Simulation summary

free-standing graphene with a 21.8° tilt boundary of pentagons and heptagons, 96-atom periodic supercell
functional: r2SCAN+rVV10
work function: 4.41 eV

monoclinic hafnium zirconium oxide HfZrO4 in Pc, interstitial C, ordered alloy, lowest-energy configuration along the migration path
functional: DFT-PBEsol
remark: a rival form or path lies close; not checked against measurements
lowest principal value of the elastic dipole (positive if it expands the crystal) (charge -2, Fermi level at the valence band top): 6.1 eV
middle principal value of the elastic dipole (positive if it expands the crystal) (charge -2, Fermi level at the valence band top): 18.3 eV
highest principal value of the elastic dipole (positive if it expands the crystal) (charge -2, Fermi level at the valence band top): 21.5 eV

amorphous phase of In-Ga-Zn-O with 5:1:6 cation stoichiometry, O atom (bonded to 1 In, 1 Ga and 1 Zn; 2.92 Å from the defect) at an O vacancy holding two H (charge 0; as two H on metals; the missing O was bonded to 2 In and 1 Ga; nearest metals Ga at 1.8 Å, In at 2.1 Å, Zn at 3.0 Å, In at 3.2 Å and Zn at 3.4 Å)
functional: LAK on r2SCAN geometries
remark: such values missed their lab check; a learned potential made the glass; includes a lasting rearrangement of the glass
quadrupole coupling C_Q of ¹⁷O: 4.37 MHz

1T-HfS2, Ru atom occupying a Hf lattice site
functional: DD-RSH-CAM
distance from the Ru atom to its nearest neighbour, S (charge -2): 2.46 Å
displacement of the Ru atom from the lattice site (charge -2): 0.11 Å